Q: What does PBEsol+DMFT give for Fe substituting for Ru (7-fold site) in Ru3Co4Ge2Si2 [P3m1] (1 in 9)?
A: The largest lasting moment of a d shell in the paramagnet is 1.360 μB and the largest instantaneous moment of a d shell is 2.125 μB.

Q: What does HSEsol give for the (10-10) surface of Co2Pd [P-62m] (11.7 Å film) (remark: doubtful: the cells may be in different spin or electronic states, so their differences needn't come from the stated change)?
A: The net magnetic moment is 1.46 μB per atom.

Q: What does GAM give for HfZr2Se2Te4 [No. 8] (remark: doubtful: it includes the strain energy of another functional's geometry)?
A: The formation energy is -0.55 eV per atom.

Q: What does DFT-PBEsol give for Ta2MoPd [No. 123]?
A: The formation energy is -0.21 eV per atom.

Task: estimate the PET-MAD-S 1.6 (machine-learned potential) result for Mo3WSb6 [No. 8].
Answer: bulk modulus 92 GPa

Q: What does DFT-PBEsol give for Y2Co3Ge [P63/mmc]?
A: The volume is 15.1 Å³ per atom.

Q: What does r2SCAN+SOC give for As substituting for Nb in D022 NbAl3 [I4/mmm] (1 in 9)?
A: The substitution energy is 3.71 eV.

Q: What does DFT-HSE06 give for the (110) surface plane of Tl2Cu2SnSe4 [No. 42] (4.0 Å film)?
A: The calculated smallest direct gap is 1.796 eV.

Q: What does SevenNet-0+D3(BJ) (machine-learned potential) give for GaAl2Se3 [No. 12]?
A: The volume is 24.2 Å³ per atom.

Q: What does DFT-r2SCAN give for a neutral Cd vacancy (V(Cd)) (site 2 of 2) in Cd2ZnS3 [No. 31] (24-atom cell, from the pure elements)?
A: The formation energy is 4.44 eV.

Q: What does DFT-HSE06 give for the (100) surface plane of LaZnPO [No. 129] (12.0 Å film)?
A: The surface energy is 0.93 J/m².

Q: What does DFT-PBEsol give for K3Na3As2PH3 [No. 146]?
A: The bulk modulus is 18 GPa.